Calculated properties

[LDA] Al₅CuTa₂ (space group P4/mmm, no. 123): formation energy from the elements = -0.2 eV per atom
[HSE06] Al₃GaN₃P (space group Pm, no. 6) (remark: doubtful: it includes the strain energy of another functional's geometry): formation energy from the elements = -0.9 eV per atom